Computed values

Task: estimate the HISS result for an Os-on-Hf substitution in m-HfO2 (total magnetic moment 3 μB for q = +1 and 2 μB for q = 0).
Answer: total mass-weighted distortion ΔQ (+1/0) 1.59 amu^½ Å and maximum atomic displacement between charge states +1 and 0 0.13 Å